Task: estimate the GFN1-xTB (tight binding) result for β-silicon carbide.
Answer: energy relative to the P3m1 structure -489.7 meV/atom